First-principles data

We ran r2SCAN+rVV10 on a polar tetragonal (P4mm) PbTiO3(001) slab between the (001) faces of two short-circuited platinum electrodes (17 cation layers with PbO termination, fcc Pt coherently strained to the film in-plane, ideal abrupt interfaces, single domain, full Ba substitution of the outermost cation plane at the top interface, polarization pointing to the top interface, plane 1 at the bottom interface) (remark: not checked against measurements) and found that its density of states at the Fermi level in cation plane 7 is 6.1e-06 per eV per cation, its density of states at the Fermi level in cation plane 8 is 7.7e-06 per eV per cation, its density of states at the Fermi level in cation plane 9 is 4.4e-07 per eV per cation, its density of states at the Fermi level in cation plane 10 is 2.8e-06 per eV per cation, its density of states at the Fermi level in cation plane 11 is 1.1e-06 per eV per cation and its density of states at the Fermi level in cation plane 12 is 2.9e-05 per eV per cation. When aniline adsorbed on bare 4H-SiC(11-20) (non-dissociative adsorption, θ = 0.93 nm⁻²) is calculated with rev-vdW-DF2//r2SCAN+rVV10 (remark: the same calculation in r2SCAN+rVV10 missed its lab check), the adsorption energy (negative if bound) is -4.39 eV. We ran r2SCAN+rVV10//rev-vdW-DF2 on the reaction Ir(cod)(Cp)* → Ir(cyclo[CCHCHCHCH])(cod)* + H* on Ir(111) precovered with 1.2 (Cp) per nm² (1.61 nm² cell, cod: 1,5-cyclooctadiene) (remark: the same calculation in rev-vdW-DF2 missed its lab check on clean surfaces' barriers; any barrier to entering the layer is left out) and found that its energy of the transition state relative to the gas-phase reactant is -1.16 eV. When Nb(Hf)–Lu(Hf) in monoclinic hafnium oxide in P21/c, no. 14 (charge -1, spin 1/2, about C1 symmetry, nucleus: Nb with 7 O at 2.00 to 2.27 Å, part of the defect and with the most spin) is calculated with PBEsol on HSE06 geometries (remark: transition-metal guests' couplings missed their lab check; the orbital term is left out, and may be large), the axial ⁹³Nb hyperfine coupling b (A∥ = a + 2b) is 81.5 MHz.